Computed values

| Formula | Symmetry | System | Functional | Remark | Result |
|---|---|---|---|---|---|
| Ga4Al4N7P | Cm | neutral P-on-Ga antisite (site 3 of 4), 32-atom cell, from the pure elements | HSE | doubtful: it includes the strain energy of another functional's geometry | formation energy 3.57 eV |
| Y5Ni2As | Fmmm, no. 69 | neutral V_As, relative to the pure elements, supercell of 32 atoms | r²SCAN | - | formation energy 4.04 eV |
| NiCuSn6 | R-3, no. 148 | - | GGA-PBEsol | - | formation energy -0.04 eV/atom |
| Nb3Ru4Cu(100) surface | I4/mmm, no. 139 | t_film = 6.6 Å | r2SCAN+rVV10+SOC | - | work function 4.74 eV |